Calculated properties

* ZnSnO3 (amorphous), reaction Zn-O + H2 → Zn-H + H-O of one molecule with one Zn-O bond, at one 1.99 Å bond picked as typical, with the attacked Zn bonded to 4 O, and the leaving O to 4 Zn at angles of 90°, 109° and 113° to the bond, in the product: r2SCAN+rVV10 (remark: a learned potential made the glass; other bonds change too; reducing the cations instead may be far more favourable) leaving-group distance d(Zn–O_lg) at the attacked Zn 3.13 angstrom, Zn(attacked)–H(attacking, from the molecule) distance 1.64 angstrom, interatomic distance between the reacting molecule's attacking H and the migrating H 3.16 angstrom, O(leaving)–H(transferred) distance 0.98 angstrom